## MnPbTl2Cl8 (P2/m)
HSE06 results
calculated bandgap energy: 0.37 eV

## PuBi2O6 (Immm)
HSE06 results
calculated bandgap energy: 0.00 eV

## HgCdSe4C4N4 (I-4)
HSE06 results
calculated bandgap energy: 3.25 eV

## AgLaSrSe3 (Cmcm)
HSE06 results
calculated bandgap energy: 2.28 eV